DFT results

| formula | space group | system | functional | remark | formation energy [eV] |
|---|---|---|---|---|---|
| tetragonal ZrSi5N8 | I-4 | neutral missing silicon atom (v_Si) (site 2 of 2), 28-atom cell, μi = μi(pure element) | DFT (PBEsol) | doubtful: it includes the strain energy of another functional's geometry | 8.08 |
| rhombohedral AlInPAs | R3m | neutral missing arsenic atom (v_As) (next to 3 Al and 1 In), 32-atom cell, μi = μi(pure element) | DFT (PBE) | - | 3.51 |
| MoReS2Te2 | Imm2 | neutral S-on-Mo antisite, 24-atom cell, from the pure elements | DFT (PBEsol) | - | 3.15 |
| orthorhombic W3GeSi5 | Fmm2 | neutral germanium antisite on the tungsten site (Ge_W) (next to 3 Ge and 7 Si), 27-atom cell, μi = μi(pure element) | PET-MAD-S 1.6 (machine-learned potential) | - | 4.56 |
| hexagonal niobium disulphide | P63/mmc | neutral missing sulfur atom (v_S), supercell of 24 atoms, under sulfur-rich conditions | optB86b-vdW | doubtful: it includes the strain energy of another functional's geometry | 2.65 |
| monoclinic SnGeS2Se2 | C2/m | neutral missing tin atom (v_Sn), 36-atom cell, μi = μi(pure element) | PET-OMAD-S+D3(BJ) (machine-learned potential) | doubtful: the cell, or its vacuum, may be too small for this result | 3.05 |
| SrFe2As2 | I4/mmm | neutral Fe vacancy, 25-atom cell, from the pure elements | PET-OMat-S (machine-learned potential) | - | 0.24 |
| kesterite-type copper zinc tin selenide | - | neutral missing copper atom (v_Cu) (site 1 of 2), 32-atom cell, μi = μi(pure element) | AM05 | doubtful: it includes the strain energy of another functional's geometry | 0.62 |